Calculated properties

Formula & Space group & Case & Theory & Remark & Formation energy per atom [eV/atom] & measured \\
\hline
TaGeSi & Fdd2 & - & PET-OMat-S (machine-learned potential) & - & -0.32 & - \\
ZrVC2 & R-3m & - & DFT-r2SCAN & doubtful: it includes the strain energy of another functional's geometry & -0.71 & - \\
Bi$_3$SbTe$_6$ & Pm & - & MACE-MPA-0+D3(BJ) (machine-learned potential) & - & -0.23 & - \\
RuPtGeSi & P2$_1$ & - & DFT-PBE & - & -0.39 & - \\
LiSc$_2$Ga$_2$ & P4/mbm & - & DFT-PBE & - & -0.45 & - \\
TlPb & R$\bar{3}$m & - & SevenNet-0 (machine-learned potential) & - & -0.01 & - \\
Ti$_3$CN$_2$ & Immm & - & DFT-PBE & - & -1.50 & - \\
Cd2P3Cl & C2/c & - & DFT-PBE & - & -0.38 & - \\
PbCd5Se5Te & Cm & - & DFT-PBEsol & - & -0.46 & - \\
CoFe & Pm$\bar{3}$m & - & AM05 & doubtful: it includes the strain energy of another functional's geometry & 0.42 & - \\
Hf2PtCu & P4/mmm & - & DFT-r2SCAN & - & -0.59 & - \\
PtNiCu$_2$ & Pmm2 & - & DFT-PBEsol & - & -0.05 & - \\
TiOBr & Pmmn & sheet, 1 layer & SevenNet-0 (machine-learned potential) & doubtful: it includes the strain energy of another functional's geometry & -2.22 & - \\
AuAg & R-3m & - & PET-OMAD-S (machine-learned potential) & - & -0.04 & Ag0.5Au0.5 (alloy, Fm-3m): formation enthalpy -0.95 kcal/mol (solid solution) \\
Cd$_2$MgZnTe$_4$ & I$\bar{4}$ & - & DFT-PBEsol & - & -0.49 & - \\
Zn$_4$S$_3$Se & Amm2 & - & RPBE & doubtful: it includes the strain energy of another functional's geometry & -0.74 & - \\
Si7Ge4Sn3 & Cm & - & DFT-PBE & - & 0.09 & - \\
MoWTe$_4$ & C2/m & - & DFT (LDA) & doubtful: it includes the strain energy of another functional's geometry & -0.15 & - \\
3R-MoS$_2$ & - & isolated sheet, 1L nanosheet & PBE+D2 & doubtful: it includes the strain energy of another functional's geometry & -0.86 & - \\
Sr$_2$BrCl$_2$I & P$\bar{6}$m2 & - & DFT-r2SCAN & - & -2.35 & - \\
Nb$_5$VN$_6$ & P$\bar{6}$ & - & DFT-r2SCAN & - & -1.33 & - \\
Y$_2$HfO$_5$ & Cmcm & - & SevenNet-0 (machine-learned potential) & - & -3.59 & - \\
HfNbN$_2$ & C2/m & - & PW91 & doubtful: it includes the strain energy of another functional's geometry & -1.63 & - \\
HfZrSi2 & Pmc21 & - & DFT-r2SCAN & doubtful: it includes the strain energy of another functional's geometry & -0.92 & - \\